First-principles data

DFT-r2SCAN run on SrNiSi3 (I4mm), (100) slab, 6.2 Å slab finished: work function = 3.81 eV
DFT-r2SCAN run on Rh3Ni7 (C2/m) (remark: doubtful) finished: volume = 11.7 Å³/atom
DFT-r2SCAN run on CrP2 (C2/m), (100) surface, 3.5 Å film finished: mean distance to the nearest neighbour = 2.273 Å, distance between the film's outermost nuclei = 1.812 Å, shortest distance between two atoms = 2.264 Å
DFT-PBEsol run on TaIr5 (Cmmm), neutral Va_Ir (site 2 of 3), in the tantalum-rich limit, using a cell of 36 atoms (remark: doubtful) finished: formation energy = 1.97 eV
r2SCAN+rVV10 run on TiNbNi (Ima2), (010) slab, 6.1 Å slab finished: density of states within about 0.2 eV of the Fermi level = 1.098 states/eV per atom
DFT-PBEsol run on ZnO, Ca_Zn, 1 out of 18 finished: median energy of the optical transitions = 6.701 eV
v2-sregTM run on VMoC (Pca2_1) finished: density of states within about 0.4 eV of the Fermi level = 0.555 states/eV per atom
DFT-HSE06 run on Fe5Rh3 (Im-3m) finished: density of states within about 0.4 eV of the Fermi level = 0.171 states/eV per atom, spin polarisation near the Fermi level = -14.94 %, largest spin moment on one atom = 3.495 μB
DFT-PBEsol run on keatite (SiO2), Ga_Si (site 1 of 2), 1 out of 12 finished: substitution energy = 5.74 eV
HSE06+D3(BJ) run on Bi2Sb2Se3Te3 (C2/m) finished: calculated widest gap near the Fermi level = 0.547 eV, calculated gap between filled and empty levels = 0.547 eV
DFT-HSE06 run on LuNi, thin film exposing the (010) face, t ≈ 8 Å, outermost Lu atoms replaced with La finished: work function = 2.95 eV
DFT-HSE06 run on Y3Au2Ga (P4/mmm), (110) slab, 10.0 Å slab (remark: doubtful: it includes the strain energy of another functional's geometry) finished: surface energy = 1.07 J/m2
PET-OMat-S (machine-learned potential) run on YCoBN (P4/nmm), neutral Va_Y, supercell size: 32 atoms, reference: pure elements finished: formation energy = 4.73 eV
DFT-r2SCAN run on K2AuP (Cmcm), Bi_P, 1 out of 8 finished: substitution energy = 0.54 eV
HSE06+D3 run on ZrSn2S2Se4 (Cm) finished: calculated band gap = 1.01 eV
DFT-PBEsol run on AgZnTe2 (I-42d), (110) slab, 6.6 Å slab finished: density of states within about 0.2 eV of the Fermi level = 1.061 states/eV per atom